Pb$_{2}$SrZr$_{3}$O$_{9}$ (space group P4/mmm) by LAK → electron band mass 0.61 mₑ